Computed values

hybrid DFT (HSE06) predicts that PbMgSnS3 [Imm2, no. 44] has a formation energy from the elements of -0.75 eV atom⁻¹.
DFT (r2SCAN) gives Y2Ru3Cu [R-3m] a formation energy from the elements of -0.30 eV atom⁻¹.
hybrid DFT (HSE06) gives CoIn2SnBi [P3m1] a formation energy from the elements of 0.29 eV atom⁻¹.
MACE-MPA-0 (machine-learned potential) predicts that Ba2SnSbO6 [Fm-3m, no. 225] has a formation energy from the elements of -2.24 eV atom⁻¹.
DFT (r2SCAN) predicts that Al7GaP3As4Sb [Pm, no. 6] has a formation energy from the elements of -0.58 eV atom⁻¹.
BLYP gives MgZn3S4 [P3m1, no. 156] a formation energy from the elements of -1.06 eV atom⁻¹.
DFT (r2SCAN) gives wurtzite HgSe a formation energy from the elements of -0.25 eV atom⁻¹. Experimentally, HgSe (sphalerite, F-43m) has a formation enthalpy of -58.6 kJ/mol.
DFT (r2SCAN) predicts that ZrMoSi6 [P4/mmm] has a formation energy from the elements of 0.12 eV atom⁻¹.
BEEF-vdW predicts that LaZr3 [Cmmm] has a formation energy from the elements of 0.20 eV atom⁻¹.
hybrid DFT (HSE06) gives MoIn4 [Im-3m, no. 229] a formation energy from the elements of -0.03 eV atom⁻¹.
hybrid DFT (HSE06) gives Sc3SiC [Pm-3m, no. 221] a formation energy from the elements of -0.80 eV atom⁻¹.
r²SCAN+rVV10 gives Cs2RbNi3H9 [R-3m, no. 166] a formation energy from the elements of -0.13 eV atom⁻¹.
DFT-LDA gives HgCuSe2 [P3m1, no. 156] (remark: doubtful: it includes the strain energy of another functional's geometry) a formation energy from the elements of -0.06 eV atom⁻¹.
MACE-MPA-0 (machine-learned potential) gives Y6InAgZn4 [I4/mmm, no. 139] a formation energy from the elements of -0.39 eV atom⁻¹.
DFT-LDA gives spinel MgGa2O4 [Fd-3m, no. 227] (remark: doubtful: it includes the strain energy of another functional's geometry) a formation energy from the elements of -2.62 eV atom⁻¹.
DFT (PBEsol) predicts that LiBiS2 [R-3m, no. 166] has a formation energy from the elements of -0.63 eV atom⁻¹.
DFT-LDA gives In2Si2O7 [C2/m, no. 12] (remark: doubtful: it includes the strain energy of another functional's geometry) a formation energy from the elements of -2.61 eV atom⁻¹.
DFT-LDA predicts that Rb2CaMgF6 [Fm-3m] (remark: doubtful: it includes the strain energy of another functional's geometry) has a formation energy from the elements of -3.62 eV atom⁻¹.
DFT (PBEsol) predicts that MgHg4S3Te2 [I-4m2, no. 119] has a formation energy from the elements of -0.29 eV atom⁻¹.
DFT (r2SCAN) predicts that MgZnSeTe [Cc, no. 9] has a formation energy from the elements of -0.96 eV atom⁻¹.
hybrid DFT (HSE06) predicts that Pb2GeSi2 [R-3m, no. 166] (remark: doubtful: it includes the strain energy of another functional's geometry) has a formation energy from the elements of 0.30 eV atom⁻¹.
DFT-LDA gives Y3CoAl3Si2 [P-62m, no. 189] a formation energy from the elements of -0.79 eV atom⁻¹.
optB88-vdW gives ZrTaTi2 [Fm-3m, no. 225] a formation energy from the elements of 0.11 eV atom⁻¹.
hybrid DFT (HSE06) gives CsKF2 [R-3m, no. 166] a formation energy from the elements of -2.74 eV atom⁻¹.